Computed values

According to PET-MAD-S 1.6 (machine-learned potential), YPo (space group No. 194) (remark: without LO-TO splitting) has a highest-frequency Γ mode without LO–TO splitting of 152 cm⁻¹.

According to PBEsol, VCaS3 (space group No. 36) has a net spin moment of 0.11 μ_B/atom.